Computed values

## LaPd2B2C (I4/mmm)
r2SCAN results
imaginary part of the dielectric constant due to interband transitions at 3 eV: 12
imaginary part of the dielectric constant due to interband transitions at 5 eV: 6.9

## ZnYTlS3 (Cmcm)
r2SCAN results
NN Zn–S separation: 2.30 Å
NN Y–S separation: 2.74 Å
NN Tl–S separation: 3.32 Å